[SCAN+rVV10] ScS (P63/mmc, no. 194): density of states within about 0.2 eV of the Fermi level = 0.532 states/eV per atom, mean Fermi velocity = 4.383 10⁵ m/s
[r²SCAN] GdCo2B2, (101) film, about 10 Å thick (remark: doubtful): density of states within about 0.2 eV of the Fermi level = 0.407 states/eV per atom, spin polarisation near the Fermi level = -1.77 %, largest spin moment on one atom = 7.164 μB
[PBEsol] Hf4NbC5 (I4/m): density of states within about 0.2 eV of the Fermi level = 0.205 states/eV per atom, shear modulus (Hill average) = 202.9 GPa, Young's modulus (Hill average) = 484.7 GPa, elastic constant C11 = 559.2 GPa, elastic constant C12 = 126.9 GPa, elastic constant C13 = 109.0 GPa
[MS2] BaMgAuGa2 (Imm2, no. 44): density of states within about 0.2 eV of the Fermi level = 0.486 states/eV per atom
[r2SCAN+SOC] ZrPt2Si2 (P4/nmm, no. 129), (100) surface plane, 3.9 Å film (remark: doubtful): density of states within about 0.2 eV of the Fermi level = 0.606 states/eV per atom
[WC] Cu2SiSe4 (I-42m, no. 121), (101) surface plane, 14.2 Å film: density of states within about 0.2 eV of the Fermi level = 0.727 states/eV per atom
[r²SCAN] Ru2PtNiAl4 (P4/mmm, no. 123), (110) surface plane, 10.6 Å film (remark: doubtful): density of states within about 0.2 eV of the Fermi level = 0.424 states/eV per atom
[LDA (VWN)] CaPdIn2 (Cmcm, no. 63), (001) surface plane, 15.5 Å film: density of states within about 0.2 eV of the Fermi level = 0.542 states/eV per atom
[r²SCAN] HoAuPb (F-43m, no. 216): density of states within about 0.2 eV of the Fermi level = 2.587 states/eV per atom, mean Fermi velocity = 0.841 10⁵ m/s, spin polarisation near the Fermi level = -87.00 %, largest spin moment on one atom = 3.583 μB
[r2SCAN+SOC] SrMg2Rh (R3m), (11-20) surface, 6.9 Å film: density of states within about 0.2 eV of the Fermi level = 0.580 states/eV per atom
[r2SCAN+SOC] Ca5LaN4 (C2/m, no. 12): density of states within about 0.2 eV of the Fermi level = 0.210 states/eV per atom
[PBEsol] Ba2AuSe (Cmcm, no. 63): density of states within about 0.2 eV of the Fermi level = 0.630 states/eV per atom, shear modulus (Hill average) = 14.44 GPa, Young's modulus (Hill average) = 37.61 GPa, Poisson's ratio (Hill average) = 0.302, longitudinal speed of sound in a polycrystal = 2.752 km/s, transverse speed of sound in a polycrystal = 1.465 km/s